{"compound": "HfCoPtZn", "space_group": "F-43m", "method": "r2SCAN+SOC", "magnetic anisotropy constant [MJ/m³]": -4.10, "magnetic anisotropy energy [meV per magnetic atom]": -1.5}
{"compound": "Ra2La2Mn4O11", "space_group": "Cmmm", "method": "r2SCAN+U", "energy of formation [eV per atom]": -2.77}